formula & case & theory & remark & reaction energy at infinite separation of the adsorbed species [eV] \\
\hline
decomposition step of surface-bound cyclic C(CHC)CCHCHCH to cyclic C(CHC)CCCHCH plus adsorbed H on Ru(0001) & - & rev-vdW-DF2 & not checked against measurements & 0.03 \\
MoI2(ads) → MoI(ads) + I(ads) on Mo(110) at an O precoverage of 6.2 nm⁻² & 1.12 nm² of surface per periodic cell & r2SCAN+rVV10//rev-vdW-DF2 & this method puts whole depositions too far uphill; the layer rearranges into a higher form than its reference, and a lower one may exist & 0.38 \\